First-principles data

DFT-HSE06 run on monoclinic K2Cd2OSe2 (space group C2/m) finished: mean distance from K to its 2 nearest neighbours = 2.874 Å